compound	space group	case	functional	remark	result	lab value
Ta₅Pd	P4/mmm	(101) surface plane, slab thickness = 12.4 Å	DFT-PBEsol	-	density of electronic states g(E) within roughly 0.2 eV on either side of the Fermi level 0.879 states/eV per atom	-
CsKSeF₆	P312	neutral H interstitial (Hᵢ), 27-atom supercell, referenced to the pure elements	PBEsol+D3	-	formation energy E_f 2.10 eV	-
PbSnS₂	P1̄	substitutional Sb on the Sn site (SbSn), 1 of 8 replaced	hybrid DFT (HSE06)	doubtful: the cells may differ in a second way, such as a distortion that only some of them made, so their differences needn't come from the stated change	calculated largest eigenvalue gap in the neighborhood of the Fermi level 0.607 eV	undoped PbSnS2 (Pnma): optical gap = 1.05 eV
Rh₇In	Fm3̄m	neutral missing In atom (VIn), 32-atom supercell	BLYP	-	density of electronic states g(E) within roughly 0.4 eV on either side of the Fermi level 1.206 states/eV per atom	-
La2Au4Ag3	Fmmm	(001) surface, 7.2 Å film	DFT (r2SCAN)	-	average nearest-neighbor distance 2.913 Å; distance between the top and bottom atomic planes of the slab 4.876 Å; minimum nearest-neighbour distance 2.750 Å	-
Zr₂NiCu	P2₁/m	(010) surface plane, slab thickness = 8.3 Å	HSEsol+SOC	-	calculated E_gap 0.00 eV	-
In₅P₄Sb	Cm	neutral native Sb interstitial (Sbᵢ), 30-atom supercell, referenced to the pure elements	r2SCAN+D3(BJ)	-	formation energy E_f 3.59 eV	-
MgCd₅Te₆	R3	neutral missing Cd atom (VCd) (site 3 of 3), 24-atom supercell, referenced to the pure elements	TM	doubtful: it includes the strain energy of another functional's geometry	formation energy E_f 2.71 eV	-
Au₁₂Cu₃Zn	P4/mmm	neutral missing Au atom (VAu) (site 4 of 5), 32-atom supercell	DFT (r2SCAN)	-	average nearest-neighbor outward relaxation at the defect site -0.042 Å; largest displacement magnitude among host-lattice atoms 0.126 Å	-
IrGe₄	P3₁21	substitutional Mo on the Ge site (MoGe) (site 1 of 3), 1 of 24 replaced	DFT (r2SCAN)	-	energy of substitution 0.88 eV	-
PdTi₂Ge₂	P4/mbm	-	DFT (r2SCAN)	-	lattice parameter a 6.449 Å; unit cell dimension c 3.783 Å; calculated density 7.332 g/cm³; average nearest-neighbor distance 2.522 Å; minimum nearest-neighbour distance 2.448 Å	-
Co3NiSi2	Pmn21	neutral Co-on-Si antisite (next to 7 Co and 3 Ni), 24-atom cell, from the pure elements	hybrid DFT (HSE06)	doubtful: it includes the strain energy of another functional's geometry	formation energy E_f 1.01 eV	-
Pt3Pd7	C2/m	(100) surface, 6.9 Å film	HSEsol	doubtful: it includes the strain energy of another functional's geometry	surface formation energy 2.00 J m⁻²	-
Ge₈S₃Se₅	Pm	substitutional Sb on the S site (SbS) (site 2 of 3), 1 of 6 replaced	hybrid DFT (HSE06)	-	calculated largest eigenvalue gap in the neighborhood of the Fermi level 0.240 eV; calculated E_LUMO − E_HOMO 0.000 eV	-
MnSb2Te4	P-1	Cu substituting for Mn (site 2 of 2), 1 in 4	r2SCAN0	not the ground state; doubtful: the moment doesn't fit the electron count, so bands are partly filled on this k-mesh	calculated largest eigenvalue gap in the neighborhood of the Fermi level 0.882 eV; calculated E_LUMO − E_HOMO 0.000 eV; net spin magnetization integrated over the cell 14.5 μ_B; maximum site-projected spin moment 4.697 μ_B	-
Cs₂SnBrI₃	Immm	(100) surface plane, slab thickness = 5.8 Å	DFT (r2SCAN)	doubtful: the k-mesh, or the interpolation on it, may be too coarse	surface formation energy 0.08 J m⁻²	-
SrCa₇	Fm3̄m	substitutional Y on the Sr site (YSr), 1 of 4 replaced	r2SCAN+SOC	-	density of electronic states g(E) within roughly 0.4 eV on either side of the Fermi level 1.139 states/eV per atom	-
Pt₂Sn	I4/mmm	substitutional Cu on the Pt site (CuPt), 1 of 16 replaced	hybrid DFT (HSE06)	-	density of electronic states g(E) within roughly 0.4 eV on either side of the Fermi level 0.276 states/eV per atom	-
Pt₆NbAl₈	P3̄1m	two widely spaced dopants	hybrid DFT (HSE06)	-	density of electronic states g(E) within roughly 0.4 eV on either side of the Fermi level 0.220 states/eV per atom	-
lanthanum vanadate	I4₁/a	(001) surface plane, slab thickness = 5.9 Å	HISS	-	ionization potential (IP) 8.50 eV	-
WMo₃S₂Se₆	Pm	neutral missing Se atom (VSe) (site 2 of 6), 24-atom supercell, referenced to the pure elements	rVV10	-	formation energy E_f 2.69 eV	-
Mg2Zn3SSe4	Imm2	-	hybrid DFT (HSE06)	-	calculated smallest direct gap 2.797 eV	-
TiVAl₂	P4/mmm	-	hybrid DFT (HSE06)	-	density of electronic states g(E) within roughly 0.4 eV on either side of the Fermi level 0.452 states/eV per atom	-
Ti2WAl	Fm-3m	Nb substituting for Ti, 1 in 16	DFT (r2SCAN)	-	lattice parameter a 6.347 Å; avg. dopant–NN distance (8 neighbors) 2.758 Å; relative change in volume per atom 0.460 %	-
Y₂GeCl₂	R3̄m	-	rVV10	-	ΔH_f -1.76 eV/atom	-
SrN₆	Fddd	(010) surface plane, slab thickness = 14.4 Å	PET-OMat-S (machine-learned potential)	-	surface formation energy 0.29 J m⁻²	-
MgBeSe₂	I4̄2d	substitutional As on the Se site (AsSe), 1 of 16 replaced	DFT-PBEsol	-	net spin magnetization integrated over the cell 0.998 μ_B; maximum site-projected spin moment 0.287 μ_B	-
TiW₂NbSe₈	P6̄m2	neutral missing W atom (VW), 36-atom supercell	r2SCAN+rVV10	-	density of electronic states g(E) within roughly 0.4 eV on either side of the Fermi level 0.518 states/eV per atom	-
VS2	Cmce	sheet, 1 layer	mBEEF	-	calculated E_gap 0.73 eV	-
In₃Se₂	C2/m	-	DFT-PBEsol	-	lattice parameter a 7.075 Å; unit cell dimension b 4.089 Å; unit cell dimension c 9.293 Å; calculated density 6.421 g/cm³; average nearest-neighbor distance 2.865 Å; mean nearest-neighbour (NN) distance of selenium for a coordination number of 6 2.929 Å	-
zircon-type yttrium chromate(V)	-	(110) surface plane, slab thickness = 10.0 Å	GAM	-	net magnetic moment μ 0.17 μ_B/atom	-
Ni2CuIn	I4/mmm	-	optB88-vdW	-	density of electronic states g(E) within roughly 0.2 eV on either side of the Fermi level 0.387 states/eV per atom; average v_F 6.391 10⁵ m/s	-